1. ceria (CeO2) in Fm-3m, -2% uniaxial strain along [111]: SevenNet-0 (machine-learned potential) strain energy per atom 2.113 meV atom⁻¹, longitudinal stress in uniaxial tension (+) or compression (−) -2.506 GPa